Calculated properties

With transition-state theory on ωB97M-V//r2SCAN+rVV10, we obtain for the reaction N-H* + SiH3Me → N-SiH2Me* + H2 (SiH3Me = methylsilane) on amorphous Si$_{3}$N$_{4}$ with 4.3×10¹⁴ cm⁻² NH$_{2}$ and 4.3×10¹⁴ cm⁻² NH (1.16 nm² cell, gas at 10 Pa) (remark: not checked against measurements; its edge-sharing tetrahedra may be unusually reactive; one patch of a glass that a learned potential made; the slab has a lower form) an Arrhenius activation energy for desorption of the gaseous product at 250 °C of 0.01 eV and a base-10 logarithm of the product desorption rate constant in s⁻¹ at 250 °C of 12.5. With r2SCAN meta-GGA, we obtain for the Cl_W substitutional defect at the (114) symmetric [1$\bar{1}$0]-tilt grain boundary in C11b WSi$_{2}$ (substituting on the most compressed W site, one solute atom per 0.82 nm²) (remark: not checked against measurements; the solute relaxes over 1 Å off that site) an impurity segregation energy with respect to a substitutional lattice site in bulk WSi$_{2}$ (negative if bound) of -0.60 eV. With r2SCAN+rVV10, we obtain for the added Co atom (originally bonded to 3 Co) carrying 1 Me2amd (Me2amd = N,N'-dimethylacetamidinate) on Co(0001) with an adatom (1.31 nm² cell) (remark: a state may be metastable) a Bader net atomic charge (NAC) of Co of 0.30 e, a total Bader charge of the ligands of -0.50 e, an outward atomic displacement of Co of -0.03 angstrom, a length of the shortest bond between Co and a surface atom of 2.20 angstrom and a number of surface atoms still bonded to the Co atom of 4. Calculations on tungsten substituting for indium adjacent to the gallium vacancy (W$_{In}$–V$_{Ga}$) in ZnGaInO$_{4}$ (space group No. 10) (with its cations ordered, in its lowest form at each charge) with HSE06 hybrid DFT (remark: the supercell may bias an open shell's anisotropy; it may have changed its form; not checked against measurements) yield a ΔE^f (q = +2, E$_{F}$ = E$_{v}$, hydrostatic, ΔV/V$_{0}$ = +1.5%) of -154 meV. Calculations on gaseous Te(tBu) (name: (tert-butyl)tellurium) with ωB97M-V//ωB97X-D3(BJ) (remark: not checked against measurements) yield a first vertical ionization energy of 8.03 eV, an adiabatic ionization potential of 7.98 eV, a VEA of 1.71 eV, an EA_ad of 1.77 eV and a vertical detachment energy (VDE) of the anion of 1.78 eV. Calculations on the gas-phase dissociative ionization e⁻ + AlF(NH2) → Al(NH2)⁺ + F + 2 e⁻ with ωB97M-V//ωB97X-D3(BJ) (remark: not checked against measurements) yield a 0 K thermochemical threshold energy of 13.22 eV. Calculations on a Si dangling bond (backed by two C and one N) near the interface of nitrided SiO2 on 4H-SiC(11-20) (0.6 Å into the 4H-SiC from interface 2, total charge -1, reaction: Si-H + H in a bond of the channel → bare Si + H2) with r2SCAN + harmonic transition-state theory (remark: one path at one site in one model; the bonds that change differ from those named; only H's modes are counted, with one too many at the saddle; no tunnelling; the same calculation in HSE06 missed its lab check) yield a KIE (k$_{H}$/k$_{D}$) of the forward reaction at 125 °C of 1.4, a KIE (k$_{H}$/k$_{D}$) of the forward reaction at 400 °C of 1.1, a reverse H/D kinetic isotope effect at 125 °C of 1.5 and a reverse H/D kinetic isotope effect at 400 °C of 1.4. With r2SCAN-D4//PBE0-D3(BJ), we obtain for the gas-phase reaction ZnClI → ZnI + Cl a bond-breaking enthalpy at 298 K of 419.4 kJ mol⁻¹. With transition-state theory on RPBE//r2SCAN+rVV10, we obtain for the reaction H* + H* → H2(g) (recombinative desorption) at the two atoms of one dimer (Ge-H and Ge-H) on H-covered Si$_{0.5}$Ge$_{0.5}$(001) 2×1 surface, epitaxially strained by −2.0% to match Si (2.36 nm² cell) (remark: r2SCAN+rVV10 missed its lab check on barriers; a higher saddle may lie on the way; one random arrangement of the alloy; other bonds change too; the surface rearranged as it relaxed) a log10 of the rate constant in s⁻¹ at 400 °C of -0.8, a log10 of the rate constant in s⁻¹ at 600 °C of 2.5, a log10 of the rate constant in s⁻¹ at 800 °C of 4.6 and a log10 of the rate constant in s⁻¹ at 1000 °C of 6.1. With RPBE on rescaled rev-vdW-DF2 geometries, we obtain for Ti substituting for one Cu atom in the first layer of the Cu(100) surface (remark: the same calculation in rev-vdW-DF2 missed its lab check on pure metals; magnetic, but relaxed without spin) a ΔE$_{sub}$ (Ti from Ti(s), Cu to Cu(s)) of 0.71 eV and a segregation energy relative to the equivalent site 5.4 Å below the surface (negative if this site is favored) of 0.59 eV. With harmonic transition-state theory on rev-vdW-DF2, we obtain for the surface dissociation step SiH$_{3}$Cl* + * → SiH$_{2}$Cl* + H* on Co/Si-terminated CoSi$_{2}$(110) (remark: this method missed its lab check on barriers; it probably has a faster way to split; the saddle is mainly another motion than the bond's breaking) a log10 of the forward rate constant in s⁻¹ at 200 °C of 11.6, a log10 of the forward rate constant in s⁻¹ at 300 °C of 11.6, a log10 of the forward rate constant in s⁻¹ at 400 °C of 11.7, a common logarithm of the rate constant of the back reaction in s⁻¹ per site, at 300 °C and unit coverages of 4.5 and a log10 of the reaction probability per gas-surface collision at 300 °C of -0.5. With B2GP-PLYP-D3(BJ)//ωB97X-D3(BJ), we obtain for gaseous W(CO)(PH3)⁻ (doublet, anion of: carbonyl(phosphine)tungsten) an electronic energy of the quartet relative to the doublet of 0.30 eV. With HSE06 hybrid DFT, we obtain for a Si atom (bonded to 1 H at 1.48 Å, 1 O at 1.66 Å and 2 Si at 2.31 to 2.33 Å; 0.6 Å into the Si from the Si/SiO2 interface at the channel's upper face) in a stack of HfO$_{2}$ on SiO$_{2}$/Si(001) (remark: one small model of the interface) a ground-state IAO charge of Si of 0.67 e. Calculations on the reaction Hf-O + H2O → Hf-OH + H-O of one molecule with one Hf-O bond in non-crystalline Hf$_{2}$Si$_{2}$O$_{5}$N$_{2}$ (at one 1.96 Å bond picked for a low product, with the attacked Hf bonded to 6 O, and the leaving O to 2 Hf at an angle of 147° to the bond) with rev-vdW-DF2 on r2SCAN+rVV10 geometries (remark: barely checked against measurements; a learned potential made the glass; other bonds change too; probably about 0.2 eV too low, to judge by coupled cluster on molecules; the search is unsure in glasses with a metal; the attacked bond doesn't fully break) yield a ΔE‡ (relative to the separated gas molecule and glass) of -0.47 eV and an activation barrier ΔE‡ referenced to the molecule's most stable precursor state at the bond of 1.16 eV. Calculations on SnS-structured monolayer GeSe (at -1% biaxial strain, in a form with the cell's two metals shifted opposite ways, on the polar form's lattice) with r2SCAN meta-GGA (remark: not checked against measurements; the gap closes away from the polar form, so it's sensitive to the k-mesh) yield a total energy with respect to the polar structure of 234.22 meV per 4-atom cell. Calculations on Ba$_{4}$Sn$_{3}$O$_{10}$ in the Ruddlesden-Popper structure (stress-free) with DFT (PBEsol) (remark: not checked against measurements) yield an energy relative to 3 perovskite BaSnO3 + 1 rock-salt BaO of -511.2 meV per formula unit. With r2SCAN+rVV10, we obtain for wz-Al$_{0.67}$Sc$_{0.33}$N with a cation-site Gd concentration of 2.08% (stress-free, one quasi-random Al31Sc16GdN48 cell) (remark: not checked against measurements) a cell length a of 3.278 angstrom and a c-axis length of 5.005 angstrom. Calculations on the reaction O(surface) + 2 HCl(g) → 2 Cl(surface) + H2O(g) on initially bare anatase TiO2(101), after replacing 1.7 O per nm² by 2 Cl each (1.16 nm² cell) with RPBE//r2SCAN+rVV10 (remark: not checked against measurements) yield a coverage-averaged reaction energy, 0 → this coverage of -0.36 eV and a ΔE$_{r}$ averaged over the coverage interval starting at 0.9 nm⁻² and ending at this coverage of -0.35 eV. With r2SCAN meta-GGA, we obtain for Co migration by the vacancy mechanism in TaC (space group Fm-3m) (on Ta's site, paired with a vacancy of Ta) (remark: not checked against measurements; activation energies built on it missed their lab check) a barrier to long-range 3D migration of 4.18 eV and an energy of the highest solute–vacancy exchange transition state above the lowest-energy solute–vacancy pair of 1.30 eV. Calculations on an iron interstitial (Fe$_{i}$) in corundum (Al$_{2}$O$_{3}$) (charge -1, spin 1/2, about C1 symmetry, nucleus: Al with 6 O at 1.84 to 1.98 Å and 1 Fe at 2.26 Å, 2.26 Å from the atom with the most spin) with r2SCAN on HSE06 geometries (remark: this charge is never the stable one) yield a ²⁷Al C$_{Q}$ of -9.01 MHz and a net unpaired spin inside the atomic Voronoi polyhedron of 0.002 electrons. Calculations on the Si-C bond-breaking step in wet etching of low-k SiCOH (modeled by the SiF$_{3}$-CH$_{3}$ cluster) by HF in water (3 further explicit waters, etchant at 1 mol/L, associative path) with DLPNO-CCSD(T)/CBS//B3LYP-D4 plus ωB97M-V/SMD solvation (remark: this method missed its lab check) yield a Gibbs free energy barrier at 25 °C (largest rise from the reactants or any preceding minimum) of 150.3 kJ mol⁻¹ and a log10(k$_{Eyring}$/s⁻¹) per bond at 25 °C with 1 mol/L etchant of -13.5. Calculations on the gas-phase electron-impact dissociative ionization XeF$_{3}$ + e⁻ → F⁺ + XeF$_{2}$ + 2e⁻ with ωB97M-V//ωB97X-D3(BJ) (remark: not checked against measurements) yield a 0 K thermochemical threshold energy of 17.62 eV. With r2SCAN+rVV10, we obtain for Hf$_{0.5}$Zr$_{0.5}$O$_{2}$ (polar orthorhombic, No. 29) doped with Ga and Nb on 12.5% and 12.5% of the cation sites respectively (stress-free, one quasi-random Hf12Zr12Ga4Nb4O64 cell, uniform polarization reversal through the tetragonal structure) (remark: the tetragonal structure is distorted) a transition-state cell volume normalized per cation site of 33.24 Å3 and a calculated band gap (at the transition state) of 3.5 eV. Calculations on O_As at the Ga core of the 30° Shockley partial dislocation in GaAs (space group No. 216) (Burgers vector 1/6⟨112⟩, line along ⟨110⟩, glide plane (111), core structure: glide set, with its core atoms paired along the line, one defect per 16.0 Å of line) with r2SCAN meta-GGA (remark: not checked against measurements; includes the potential of a charged line, which depends on the cell) yield a (+1/-1) transition level above the bulk valence band maximum for the defect at the dislocation core of 0.78 eV.